DFT results

compound, space group, functional, result
tetragonal Al₁₇Fe₄Yb₅Si₆, "P4/mmm, no. 123", DFT (r2SCAN), computed bandgap energy 0.00 eV
orthorhombic SnPtY, "Pnma, no. 62", DFT (r2SCAN), stiffness coefficient c44 55.4 GPa; stiffness coefficient c55 46.1 GPa; stiffness coefficient c66 42.6 GPa
monoclinic ScTl₅Se₄, "C2/m, no. 12", r2SCAN+rVV10, computed smallest direct gap including spin–orbit coupling (SOC) 1.16 eV
hexagonal Al₉FeLa, "P6₃/mmc, no. 194", DFT (r2SCAN), electron occupation of the 3p subshell per aluminum atom 2.1; centroid of the occupied Al 3p PDOS (E_F = 0) -3.83 eV
Cs2Cu(CO3)2, C2/m, DFT (r2SCAN), electron band mass 2.80 m₀
NiPd3, Cmcm, DFT (r2SCAN), theoretical density 11.1 g/cm³
orthorhombic Ag₂CoLa₃, "Cmmm, no. 65", DFT (r2SCAN), free-carrier plasma frequency 2.92 eV; rms Fermi velocity ⟨v_F²⟩^(1/2) 3.41 ×10⁵ m/s; figure of merit ρ_0λ 21.0 ×10⁻¹⁶ Ω m²; plasma frequency along the direction where it is lowest 2.86 eV; max. plasma freq. 3.03 eV; ρ_0λ along the best axis 19.5 ×10⁻¹⁶ Ω m²
tetragonal ZnCu₂O₄, "I4₁/amd, no. 141", r2SCAN shifted to the HSE06 gap, "refractive index for 589 nm light polarised normal to the c axis 2.98; n (E ∥ c, λ = 589 nm) 2.17"